Calculated properties

Within PBEsol, beta-Ga2O3 is found to have an energy of formation of -1.97 eV/atom. When it is measured, the formation enthalpy is -260.3 kcal/mol (β, 298 K).

Si3GeC2 (Cmc21) was studied in HSE06, where its mean electron mass equals 0.29 m_e.

RhFe7 (Fm-3m) was studied in r²SCAN+rVV10, where its computed band gap equals 0.00 eV.

CoNiRu6 (Cmmm) was studied in PBEsol, where its energy of formation equals 0.50 eV/atom.

Within PET-OMat-S (machine-learned potential), PdCoNi2Ge2 (P-6m2) is found to have an energy of formation of -0.17 eV/atom.

Within r²SCAN+D3(BJ), SiP (R3m) is found to have a lattice constant a of 3.507 Å, a lattice constant c of 22.89 Å, a density of 2.413 g/cm³ and a mean distance to the nearest neighbour of 2.257 Å. Experiment gives SiP (Cmc21) a density of 2.4 g/cm³ (powder).

SiO2 (P6322) was studied in r²SCAN+D4, where its hole mass (harmonic mean over directions) equals 1.676 m_e.

Lu8O8H7F (R3m) (at 20 GPa) was studied in HSE06, where its computed band gap equals 4.35 eV.

WTiMo2Te8 (Imm2) ([010] axis strained uniaxially by +2.4%) was studied in rev-vdW-DF2, where its density of states within about 0.4 eV of the Fermi level equals 0.504 states/eV per atom, its energy relative to the unstrained cell equals 1.350 meV/atom and its uniaxial stress, positive in tension equals 0.759 GPa.

UPtSn (P-62m) ([1-100] axis strained by +1.5%, remaining dimensions unchanged) was studied in PBEsol, where its density of states within about 0.2 eV of the Fermi level equals 2.479 states/eV per atom, its spin polarisation near the Fermi level equals 73.76 %, its largest spin moment on one atom equals 2.242 μB, its energy relative to the unstrained cell equals 2.651 meV/atom and its uniaxial stress, positive in tension equals 2.386 GPa.

Mo2NbSnS8 (Amm2) was studied in rVV10, where its volume equals 20.4 Å³/atom.

Within PBEsol, YFe2GeP (I4mm) ([110] axis strained uniaxially by -2.4%) is found to have a density of states within about 0.2 eV of the Fermi level of 0.656 states/eV per atom, an energy relative to the unstrained cell of 7.625 meV/atom and a uniaxial stress, positive in tension of -6.850 GPa.

C6ClI2N3O6 (C2) was studied in HSE06+D3(BJ), where its computed smallest direct gap equals 3.147 eV.

Within r²SCAN, NbWC2 (Pmm2) is found to have a lattice constant a of 2.852 Å, a lattice constant b of 8.979 Å, a lattice constant c of 5.157 Å, a density of 11.35 g/cm³, a mean distance to the nearest neighbour of 2.215 Å and a shortest distance from W to its first shell of neighbours of 2.198 Å.

Within HSE06, ZnS (P3m1) (under 2 GPa pressure) is found to have a change in volume of -2.495 %.

Within HSE06, Be2ZnSe3 (Cc) is found to have a computed smallest direct gap of 3.843 eV.